DFT results

r2SCAN+rVV10 predicts that a single In adatom on clean MgO(100) has a nearest-neighbor O distance at the saddle point of the minimum-barrier hop of 2.78 Å, a transition-state height above the clean surface's topmost atom, for the lowest-barrier hop of 2.44 Å, a Bader charge in the transition state (TS) of the easiest hop of -0.05 e and a magnitude of the adatom's Hirshfeld spin moment at the transition state of the lowest-barrier hop of 0.65 μ_B.